We ran DFT-PBEsol on SnGeSi4 (space group P3m1, trigonal) (-1.6% uniaxial strain along [0001]) and found that its lowest optical phonon frequency at Γ (imaginary shown as negative) is 38.07 cm⁻¹.